Computed values

rev-vdW-DF2 run on IrCp(CO)2 adsorbed on Ir(111) precovered with 5.0 O per nm², 1.61 nm² cell (remark: an adsorbate's ring lies on the surface, and has nearly left its metal) finished: shortest adsorbate-surface Ir-Ir bond length = 2.57 Å, shortest C–Ir bond length between adsorbate and surface = 2.00 Å, maximum C–C bond distance in the adsorbate = 1.52 Å, max. Ir-C bond length (adsorbate) = 2.14 Å, max. C-O bond length (adsorbate) = 1.18 Å